We ran optB88-vdW on neutral antisite S on the Se sublattice (next to 3 Hf) in HfTaS₂Se₂ (P3m1) (24 atoms/cell) and found that its density of electronic states g(E) within roughly 0.4 eV on either side of the Fermi level is 0.353 states/eV per atom.
We ran r²SCAN+SOC on a neutral P vacancy (site 2 of 2) in Zr4P3S (R-3m) (32-atom cell) and found that its density of electronic states g(E) within roughly 0.4 eV on either side of the Fermi level is 0.501 states/eV per atom.
We ran BLYP on Ta3MoIr8Co4 (Cm) and found that its density of electronic states g(E) within roughly 0.4 eV on either side of the Fermi level is 0.659 states/eV per atom.
When Zr₄C₂SbS (P6̄m2) is calculated with DFT (PBEsol), the density of electronic states g(E) within roughly 0.4 eV on either side of the Fermi level is 0.370 states/eV per atom.